{"formula": "Zn4SnSiO8", "sg": "F-43m", "case": "+3.6% shear strain between [110] and [001]", "xc": "revTPSS", "remark": "doubtful: the differences between the cells may be largely numerical noise or rounding", "mean electron effective mass [m_e]": 0.23}
{"formula": "MgCd2ZnTe4", "sg": "Cm", "case": "+1% uniaxial strain along [001], other dimensions held", "xc": "DFT-LDA", "mean electron effective mass [m_e]": 0.07}
{"formula": "HfSi5C6", "sg": "Pm", "xc": "DFT (PBE)", "mean electron effective mass [m_e]": 0.45}
{"formula": "Zn2Te3O8", "sg": "C2/c", "xc": "DFT (PBEsol)", "remark": "doubtful", "mean electron effective mass [m_e]": 1.10}
{"formula": "ordered Hg0.5Zn0.5S", "sg": "P6_3mc", "case": "+0.75% uniaxial strain along [1-100]", "xc": "PBE+D3(BJ)", "mean electron effective mass [m_e]": 0.09}
{"formula": "Pb2ZrSnO6", "sg": "I4mm", "xc": "WC", "mean electron effective mass [m_e]": 0.32}
{"formula": "PbSrHf2O6", "sg": "P-6m2", "xc": "DFT (PBEsol)", "mean electron effective mass [m_e]": 0.49}
{"formula": "HfZr2TiO8", "sg": "P-42m", "xc": "SCAN", "remark": "doubtful", "mean electron effective mass [m_e]": 2.09}
{"formula": "NaBiS2", "sg": "R-3m", "case": "-0.8% biaxial strain in the (0001) plane", "xc": "DFT (PBE)", "mean electron effective mass [m_e]": 0.24}
{"formula": "Cs2BiPO4", "sg": "C2", "xc": "DFT (PBE)", "mean electron effective mass [m_e]": 0.99}
{"formula": "BaPbHfZrO6", "sg": "Pmmm", "case": "+1% uniaxial strain along [010]", "xc": "r2SCAN meta-GGA", "remark": "doubtful", "mean electron effective mass [m_e]": 0.70}
{"formula": "ordered Hf0.25Ti0.75O2", "sg": "Cmmm", "case": "+1.5% biaxial strain in the (100) plane", "xc": "GFN1-xTB (tight binding)", "remark": "doubtful", "mean electron effective mass [m_e]": 1.50}
{"formula": "Sc5InN6", "sg": "P2/m", "case": "-2% uniaxial strain along [010]", "xc": "r2SCAN meta-GGA", "mean electron effective mass [m_e]": 0.31}
{"formula": "AlGa2P3", "sg": "I-4m2", "xc": "mBJ", "remark": "doubtful", "mean electron effective mass [m_e]": 0.42}
{"formula": "K2PtC2", "sg": "P-3m1", "xc": "GLLB-SC", "mean electron effective mass [m_e]": 0.36}
{"formula": "CdZn4Se5", "sg": "I-4m2", "xc": "DFT (PBEsol)", "mean electron effective mass [m_e]": 0.08}
{"formula": "In3Se2S", "sg": "Cm", "case": "-1% biaxial strain in the (100) plane", "xc": "DFT-LDA", "mean electron effective mass [m_e]": 0.07}
{"formula": "ZrSn3S8", "sg": "R-3m", "case": "-0.8% uniaxial strain along [0001]", "xc": "AM05", "mean electron effective mass [m_e]": 0.48}
{"formula": "CdSnGe2O7", "sg": "C2", "xc": "r2SCAN+rVV10", "mean electron effective mass [m_e]": 0.27}
{"formula": "Li3Cl2Br", "sg": "P-6m2", "xc": "revPBE+D3(BJ)", "mean electron effective mass [m_e]": 0.47}
{"formula": "Cd3Be3S5Se", "sg": "P3m1", "case": "+2% uniaxial strain along [0001]", "xc": "DFT (PBEsol)", "mean electron effective mass [m_e]": 0.22}
{"formula": "Pd3P2S8", "sg": "P-3m1", "case": "-3% uniaxial strain along [1-100]", "xc": "PBE+D3(BJ)", "mean electron effective mass [m_e]": 1.05}
{"formula": "ordered Al0.25In0.75N", "sg": "Cm", "case": "-1.5% biaxial strain in the (010) plane", "xc": "r2SCAN meta-GGA", "mean electron effective mass [m_e]": 0.11}
{"formula": "ordered InSe0.5S0.5", "case": "nanosheet", "xc": "r2SCAN meta-GGA", "mean electron effective mass [m_e]": 0.23}
{"formula": "ScGaTe3", "sg": "P3m1", "case": "on the lattice of ScInTe3", "xc": "r2SCAN+D3(BJ)", "remark": "doubtful: the gap is so narrow that the bands may be inverted", "mean electron effective mass [m_e]": 0.40}
{"formula": "Ga6PAs5", "sg": "P3m1", "case": "+2.4% biaxial strain in the (10-10) plane, other dimensions held", "xc": "r2SCAN meta-GGA", "mean electron effective mass [m_e]": 0.05}
{"formula": "YSiGeNbS8", "sg": "I-4m2", "xc": "r2SCAN meta-GGA", "remark": "doubtful", "mean electron effective mass [m_e]": 0.32}
{"formula": "PF5", "sg": "P6_3/mmc", "case": "on the lattice of AsF5", "xc": "r2SCAN+D3(BJ)", "remark": "doubtful", "mean electron effective mass [m_e]": 0.71}
{"formula": "matlockite (PbFCl)", "case": "at 6 GPa", "xc": "AM05", "mean electron effective mass [m_e]": 0.39}
{"formula": "Pb2HfZrO6", "sg": "I4mm", "case": "at 5 GPa", "xc": "r2SCAN meta-GGA", "mean electron effective mass [m_e]": 0.32}
{"formula": "Sc2InAlN4", "sg": "Cm", "case": "at 10 GPa", "xc": "RPBE", "mean electron effective mass [m_e]": 0.53}
{"formula": "Hf2ZrO6", "sg": "I4/mmm", "case": "at 4 GPa", "xc": "DFT (PBEsol)", "mean electron effective mass [m_e]": 0.87}